Computed values

Within GGA-PBEsol, the (11-20) surface of δ′-NbN (P63/mmc) (10.4 Å film) is found to have a density of electronic states g(E) within roughly 0.2 eV on either side of the Fermi level of 0.413 states/eV per atom. Within PBEsol+D3(BJ), the neutral point defect V$_{Ga}$ in beta-gallium(II) sulfide (No. 194) (32 atoms per supercell) is found to have a M$_{tot}$ per cell of 1 μ_B and a maximum atom-resolved spin moment of 0.161 μ_B. Within DFT-LDA, an isolated sheet of SnGeS$_4$ (No. 10) (1-layer slab) is found to have an orientationally averaged effective hole mass (harmonic average) of 0.462 m_0. Within r²SCAN, cubic tin telluride (remark: doubtful: it includes the strain energy of another functional's geometry) is found to have a formation energy per atom of -0.3 eV/atom. When it is measured, the formation enthalpy is -0.317 eV/atom (cubic).